Zr5Ni2 [C2/c] by WC → electronic DOS in a window of about ±0.4 eV centered on the Fermi energy 1.191 states/eV per atom
Ag6InSb [P4/mmm], neutral In self-interstitial, 32-atom cell by rVV10 → electronic DOS in a window of about ±0.4 eV centered on the Fermi energy 0.283 states/eV per atom
Cu7P [Fm-3m], neutral H interstitial, 32-atom cell, Cu-rich by DFT-PBEsol → defect formation enthalpy ΔHf 0.48 eV
HfIrCu4 [F-43m], neutral H interstitial, 24-atom cell by r2SCAN+SOC → electronic DOS in a window of about ±0.4 eV centered on the Fermi energy 0.528 states/eV per atom
Au2As4OF23 [P1] by DFT-r2SCAN → electronic DOS in a window of about ±0.4 eV centered on the Fermi energy 0.096 states/eV per atom
Pt3TeSe4S [Cm] by HSE06+D3(BJ) (remark: doubtful: it includes the strain energy of another functional's geometry) → formation enthalpy -0.45 eV atom⁻¹
SrCuMnSe3 [Cmcm], (110) slab, 7.5 Å film by DFT-PBEsol → γ_surf 0.46 J/m^2
Ba2UCuO6 [I4/m] by DFT-r2SCAN → magnetization M 0.10 μB per atom